Calculated properties

Compound  Symmetry  Method  Bulk modulus K [GPa]
Ge1 Pt1 Y1  No. 62  r²SCAN  131
indium germanate  No. 14  r²SCAN  136
LaTl2Bi2  Cmcm  r²SCAN+rVV10  40
Hf1 N4 Ta3  No. 221  r²SCAN  334